First-principles data

Formula, Space group, Method, Remark, Total magnetic moment per atom [Bohr magnetons per atom]
tetragonal Ga3Nb5, "I4/mcm, #140", r²SCAN, -, 0.0
tetragonal Ag2HgSnTe4, "I-4, #82", r2SCANh, -, 0.0
Hf6Rh7Ga16, Fm-3m, r²SCAN, -, 0.0
tetragonal GeIn2S, "I-42d, #122", HSE06+D3, -, 0.0
tetragonal Cu2GeMgTe4, "I-4, #82", r²SCAN, -, 0.0
PbHoCuSe3, Pnma, r2SCAN+rVV10, 4f moments left out, 0.0
tetragonal ordered BeTe0.75Se0.25, "I-42m, #121", HSE, -, 0.0
Al2CTe, I-42d, r²SCAN, -, 0.0
monoclinic Te8V5, "C2/m, #12", r2SCAN+rVV10, -, 0.7
TiNb5C4, C2/m, r²SCAN, -, 0.0
HfNi12Zn3, Im-3m, GGA-PBEsol, -, 0.2
cubic AuLi2Zn, "F-43m, #216", r²SCAN, -, 0.0